DFT results

Task: estimate the r2SCAN+D3(BJ) result for FrInS2 (space group C2/c).
Answer: static dielectric constant 8.0

Q: What does r2SCAN give for RbKBaSrI6 (space group R3)?
A: The static dielectric constant is 5.8.